Simulation summary

According to r2SCAN meta-GGA, FeNi4S4 (space group I-42m) has a magnetic moment of 0.0 μB per atom.
At the r2SCAN meta-GGA level, Ta2Ru3Ga (space group P4/mmm) shows an interband ε2 (3 eV) of 26 and an interband ε2 (5 eV) of 14.
According to r2SCAN+U+rVV10, CaCo4Te4O12Cl2 (space group C2/c) has an electrons per atom (filled shells, Cl 3p) of 5.7, a band centre from the valence band top (filled shells, Cl 3p) of -2.01 eV, an electrons per atom (filled shells, O 2p) of 5.1 and a band centre from the valence band top (filled shells, O 2p) of -3.34 eV.
At the r2SCAN+rVV10 level, HgLa7Br12 (space group R-3) shows a formation energy of -1.9 eV per atom.